Calculated properties

| Formula | System | Method | Remark | EB(C 1s) (adsorbate-free surface E_vac = 0, calibrated to one experimental line) [eV] |
|---|---|---|---|---|
| OH-terminated α-cristobalite SiO2(101) bearing 4.9 single Si–OH groups per square nanometer | C atom (in C10H10LaO3; bonded to H, O and 2 C; one of 2 alike) of the adsorbed product of the step O-La(C5H5)2* + O3 → O-La(C5H5)(C5H5O3)* (earlier: LaCp3 binds at O-H and loses Cp as CpH), θ = 0.61 nm⁻² | PBEsol ΔSCF on r2SCAN+rVV10 geometries | its lab check passed, but had no case like this; the product may have lower forms; less sure, as electrons probably drifted into a level that the hole pulls down | 291.33 |